Formula  Symmetry  Case  Method  Remark  sum of C atomic spin populations [electrons]  sum of Si atomic spin populations [electrons]
3C-SiC  F-43m  interstitial Si, 3C polytype, charge +1, spin 1/2, about Cs symmetry  HSE06  this charge is never the stable one; the state is in doubt  0.32  0.68